Calculations on Ru₂YEr (space group Fm3̄m) with DFT (r2SCAN) yield an E_f of -0.35 eV per atom.